Formula & Space group & System & Theory & Remark & Result \\
\hline
4H-carborundum & - & point defect $\mathrm{I_{C}}$, 4H polytype, hexagonal (h) C site, charge +3, no free-carrier scattering, 1e20 defects/cm³ & HSE06 (partly with r2SCAN force constants) + T-matrix and Boltzmann transport & the same calculation in r2SCAN missed its lab check on dopants that give free carriers; from a small supercell, whose images affect the defect strongly & avg. phonon-defect scattering rate (ΔM only, f = 2 THz) 1.6 ns⁻¹; avg. phonon-defect scattering rate (ΔM only, f = 3 THz) 13 ns⁻¹; avg. phonon-defect scattering rate (ΔM only, f = 4 THz) 110 ns⁻¹; avg. phonon-defect scattering rate (ΔM only, f = 6 THz) 270 ns⁻¹; avg. phonon-defect scattering rate (ΔM only, f = 8 THz) 76 ns⁻¹; avg. phonon-defect scattering rate (ΔM only, f = 12 THz) 76 ns⁻¹ \\
cubic indium monophosphide & F$\bar{4}$3m, cubic & point defect $\mathrm{Li_{In}}$, charge -2, no free-carrier scattering, 1e20 defects/cm³ & PBEsol (partly with r2SCAN force constants) + T-matrix and Boltzmann transport & the same calculation in r2SCAN missed its lab check on dopants that give free carriers; the change in the bonds probably reaches beyond the atoms calculated & avg. phonon-defect scattering rate (ΔM only, f = 0.5 THz) 0.049 ns⁻¹; avg. phonon-defect scattering rate (ΔM only, f = 1 THz) 0.87 ns⁻¹; avg. phonon-defect scattering rate (ΔM only, f = 1.5 THz) 5.7 ns⁻¹; avg. phonon-defect scattering rate (ΔM only, f = 2 THz) 28 ns⁻¹; avg. phonon-defect scattering rate (ΔM only, f = 3 THz) 240 ns⁻¹ \\